Computed values

r2SCAN+rVV10 run on LaSb₂Te₆Tl₃ (space group #12) finished: electrons per atom (filled shells, Sb 5s) = 1.9, band centre from the valence band top (filled shells, Sb 5s) = -8.70 eV, electrons per atom (filled shells, Sb 5p) = 2.6, electrons per atom (filled shells, Te 5s) = 1.8, band centre from the valence band top (filled shells, Te 5s) = -10.77 eV, electrons per atom (filled shells, Te 5p) = 4.4
r2SCAN+rVV10 run on Br₁₀La₆Rh (space group #2) finished: electrons per atom (filled shells, Br 4p) = 5.3, band centre from the valence band top (filled shells, Br 4p) = -5.19 eV
r2SCAN run on Ba₃N₃Ru (space group #63) finished: electrons per atom (filled shells, Ba 5p) = 5.9, band centre from the Fermi level (filled shells, Ba 5p) = -13.77 eV, electrons per atom (filled shells, Ru 4d) = 6.5, band centre from the Fermi level (filled shells, Ru 4d) = -3.63 eV, electrons per atom (filled shells, N 2p) = 4.3, band centre from the Fermi level (filled shells, N 2p) = -3.42 eV
r2SCAN run on Ga₂Ge₂La (space group #139) finished: electrons per atom (filled shells, Ga 4p) = 2.1, band centre from the Fermi level (filled shells, Ga 4p) = -4.21 eV, electrons per atom (filled shells, Ge 4s) = 1.4, band centre from the Fermi level (filled shells, Ge 4s) = -8.36 eV, electrons per atom (filled shells, Ge 4p) = 2.6, band centre from the Fermi level (filled shells, Ge 4p) = -3.29 eV
r2SCAN run on Lu2Ru3Si5 (space group P4/mnc) finished: electrons per atom (filled shells, Si 3p) = 2.7, band centre from the Fermi level (filled shells, Si 3p) = -4.16 eV
r2SCAN run on Al₂Cu₂Hf₂NiRh (space group #115) finished: electrons per atom (filled shells, Hf 5d) = 3.2, band centre from the Fermi level (filled shells, Hf 5d) = -2.86 eV, electrons per atom (filled shells, Ni 3d) = 8.8, band centre from the Fermi level (filled shells, Ni 3d) = -2.10 eV, electrons per atom (filled shells, Rh 4d) = 8.4, band centre from the Fermi level (filled shells, Rh 4d) = -3.04 eV
r2SCAN run on LaTiPt2Cu (space group I-4m2) finished: electrons per atom (filled shells, Pt 5d) = 8.9, band centre from the Fermi level (filled shells, Pt 5d) = -3.87 eV, electrons per atom (filled shells, Cu 3d) = 9.7, band centre from the Fermi level (filled shells, Cu 3d) = -2.78 eV
r2SCAN run on Au₄Ga₂Mg₃ (space group #12) finished: electrons per atom (filled shells, Au 5d) = 9.7, band centre from the Fermi level (filled shells, Au 5d) = -5.15 eV, electrons per atom (filled shells, Ga 4s) = 1.5, band centre from the Fermi level (filled shells, Ga 4s) = -6.68 eV, electrons per atom (filled shells, Ga 4p) = 2.9, band centre from the Fermi level (filled shells, Ga 4p) = -3.65 eV
r2SCAN run on MnNbPd₂ (space group #123) finished: electrons per atom (filled shells, Nb 4d) = 4.2, band centre from the Fermi level (filled shells, Nb 4d) = -2.77 eV, electrons per atom (filled shells, Mn 3d) = 5.6, band centre from the Fermi level (filled shells, Mn 3d) = -2.79 eV, electrons per atom (filled shells, Pd 4d) = 9.2, band centre from the Fermi level (filled shells, Pd 4d) = -3.85 eV
r2SCAN run on Cu₆P₃Sr₂ (space group #189) finished: electrons per atom (filled shells, Cu 3d) = 9.8, band centre from the Fermi level (filled shells, Cu 3d) = -3.04 eV, electrons per atom (filled shells, P 3p) = 4.5, band centre from the Fermi level (filled shells, P 3p) = -3.39 eV
r2SCAN run on HfZr3N4 (space group R-3m) finished: electrons per atom (filled shells, Hf 5d) = 2.3, band centre from the Fermi level (filled shells, Hf 5d) = -4.85 eV, electrons per atom (filled shells, Zr 4d) = 2.5, band centre from the Fermi level (filled shells, Zr 4d) = -4.25 eV, electrons per atom (filled shells, N 2p) = 4.1, band centre from the Fermi level (filled shells, N 2p) = -5.48 eV
r2SCAN+rVV10 run on C₁₆H₂₂Cl₆F₂N₂Sn (space group #2) finished: electrons per atom (filled shells, Sn 5p) = 1.1, band centre from the valence band top (filled shells, Sn 5p) = -3.45 eV, electrons per atom (filled shells, C 2p) = 2.9, band centre from the valence band top (filled shells, C 2p) = -4.52 eV, electrons per atom (filled shells, Cl 3p) = 5.5, band centre from the valence band top (filled shells, Cl 3p) = -1.65 eV
r2SCAN run on La₃NiZn₃ (space group #44) finished: electrons per atom (filled shells, La 5d) = 2.6, band centre from the Fermi level (filled shells, La 5d) = -1.68 eV, electrons per atom (filled shells, La 4f) = 0.2, band centre from the Fermi level (filled shells, La 4f) = -1.23 eV, electrons per atom (filled shells, Ni 3d) = 8.9, band centre from the Fermi level (filled shells, Ni 3d) = -1.88 eV
r2SCAN+rVV10 run on Cs₂I₇RbSn₂ (space group #139) finished: electrons per atom (filled shells, Cs 5p) = 6.0, band centre from the valence band top (filled shells, Cs 5p) = -9.10 eV, electrons per atom (filled shells, Rb 4p) = 6.0, band centre from the valence band top (filled shells, Rb 4p) = -12.07 eV, electrons per atom (filled shells, Sn 5s) = 1.9, band centre from the valence band top (filled shells, Sn 5s) = -6.26 eV
r2SCAN run on CoGa₂RuY (space group #119) finished: electrons per atom (filled shells, Ga 4s) = 1.1, band centre from the Fermi level (filled shells, Ga 4s) = -6.84 eV, electrons per atom (filled shells, Ga 4p) = 2.3, band centre from the Fermi level (filled shells, Ga 4p) = -2.70 eV
r2SCAN+U run on CsMnHP3O10 (space group C2) finished: electrons per atom (filled shells, Cs 5p) = 6.0, band centre from the valence band top (filled shells, Cs 5p) = -6.18 eV, electrons per atom (filled shells, Mn 3d) = 4.8, band centre from the valence band top (filled shells, Mn 3d) = -3.57 eV, electrons per atom (filled shells, H 1s) = 0.4, band centre from the valence band top (filled shells, H 1s) = -8.06 eV